r2SCAN molecular dynamics gives one impact of a neutral 25 eV Ar atom on hydroxylated monoclinic HfO2(-111), with 2.3 terminal OH and 2.3 bridging OH per nm², after 3.1 exchanges per nm² of OH for Cl (incident along the normal, aimed at a point 0.1 Å from the highest Hf atom, on a line that passes 1.87 Å from O at the top and 0.10 Å from Hf 1.0 Å below the top, slab at 0 K, at the moment of the greatest force on the projectile) (remark: one trajectory, not a mean) a force on the projectile of 70.3 eV/Å, a distance from the projectile to the nearest Hf atom of 1.58 Å and a depth of the projectile (below the host's highest atom, negative above it) of -0.55 Å.
DFT (r2SCAN) predicts that interstitial N in PbZrO3 [Pbam] (remark: a lower state may be missing; the spin is unsure; the guest may have taken a host atom's site) has a unpaired electrons (charge -3) of 0.0.
r2SCAN+rVV10 gives the reaction N-H* + SnMe(NMe2)3 → N-SnMe(NMe2)2* + HNMe2 (first ligand exchange) on (0001) face of β-Si3N4 bearing 6.0 NH2 and 6.0 NH per 100 Å² (1.50 nm² surface cell) (remark: not checked against measurements) an adsorption energy before reaction (negative if bound) of -0.75 eV, a reaction energy (from the separated reactants to the separated products) of -0.57 eV, a reaction energy (from the separated reactants to the separated products, at the best site found) of -0.74 eV, a reaction energy (from the separated reactants to the adsorbed products, before desorption) of -1.03 eV and a desorption energy of the gaseous product of 0.46 eV.
DD-PBE0 on HSE06 geometries gives F_i–Mn_Ga in hexagonal gallium(III) nitride (charge +2, spin 1/2, about Cs symmetry, nucleus: Ga with 4 N at 1.93 to 1.99 Å, 3.19 Å from the atom with the most spin, mean of 2 alike) (remark: may be spin-contaminated; the sign means little, as η is near 1) a quadrupole coupling eQVzz/h of ⁶⁹Ga of 12.9 MHz.
r2SCAN+rVV10 predicts that an S atom (bonded to H and C, and to Ge of the surface) of intact adsorbed MeSH on pristine p(2×2)-reconstructed Ge(100) with buckled dimers (adsorbed at an areal density of 0.78/nm²) has a bond length S-H of 1.36 Å, a bond length S-C of 1.81 Å, a bond length S-Ge (to the surface) of 2.45 Å and a height above the adsorbate-free surface's top heavy atom of 1.7 Å.
DFT (r2SCAN) gives an O atom (bonded to 2 In and 1 Ga; to 3 In and 1 Ga without the defect; 3.10 Å from the defect) at interstitial H (charge -1; as H on metal; nearest metals In at 1.8 Å, In at 2.1 Å, In at 2.8 Å, Ga at 3.1 Å and In at 3.2 Å) in amorphous 2:1:1 indium-gallium-zinc oxide (remark: such values missed their lab check; a learned potential made the glass; usually not the lowest form at this charge) a quadrupole coupling C_Q of ¹⁷O of -4.27 MHz and a field-gradient asymmetry η of 0.86.
r2SCAN+rVV10 predicts that polar orthorhombic (Pca21) HfO2 with Ba on 6.25% of the cation sites and compensating vacancies on 3.12% of the O sites ((111) film, +2% epitaxial strain, one Hf30Ba2O62 SQS supercell) has a mean Born effective charge of Ba of 2.82 e, a mean Born effective charge of Hf of 5.16 e and a mean Born effective charge of O of -2.59 e.
r2SCAN+rVV10 predicts that the band of the O-H stretch of weakly hydrogen-bonded OH bonded to two Al (the lower in wavenumber of 2 such; one mode per cell) at the reacting site after the step O-SiMe3* + Al2Me6 → O-Al2Me5* + SiMe4 (earlier: SiMe3(NMe2) binds at O-H and loses NMe2 as HNMe2) on hydroxylated α-Al2O3(0001) surface with 15.3 bridging OH groups per nm² (1.4 nm² supercell) (remark: such values missed their lab check in r2SCAN+rVV10; the product may have lower forms; rough for a hydrogen-bonded group) has an anharmonic wavenumber (Morse estimate) of 3590 cm-1.